Computed values

rev-vdW-DF2 predicts that the band of the Si-O stretch of OH bonded to Hf and Si (mixed with the C-C stretch of CH3 bonded to C; one mode per cell) at the reacting site after the step O-H* + Hf(OiPr)4 → O-Hf(OiPr)3* + iPrOH on α-cristobalite SiO2(101) with 4.9 single silanols per nm² (1.6 nm² cell) (remark: not checked against measurements; the product may have lower forms) has a per-cell infrared absorption intensity for light polarized normal to the surface of 0.0 km/mol.

rev-vdW-DF2 predicts that the band of the twist of CH2 bonded to C and N (mixed with the wag of CH2 bonded to C and N; 3 modes per cell) at the reacting site after the step N-H* + Hf(NEtMe)4 → N-Hf(NEtMe)3* + HNEtMe on NH2/H-terminated Si(100)-(2×1) (one of each per dimer, all NH2 on the same side of the dimer row) (1.2 nm² per periodic cell) (remark: not checked against measurements; the product may have lower forms) has a per-cell infrared absorption intensity for light polarized normal to the surface of 4.0 km/mol.

PBEsol predicts that the band of the symmetric Si-O stretch of O bonded to C and Si (mixed with the O-C stretch of CH2 bonded to C and O; Ga-O stretch of O bonded to Ga and Si; one mode per cell) at the reacting site after the step O-H* + Si(OEt)4 → O-Si(OEt)3* + EtOH on amorphous InGaZnO4 with 6.9 OH per nm² (1.2 nm² cell) (remark: not checked against measurements; one small patch, and a learned potential made the glass; the product may have lower forms) has a per-cell infrared absorption intensity for light polarized normal to the surface of 2.3 km/mol.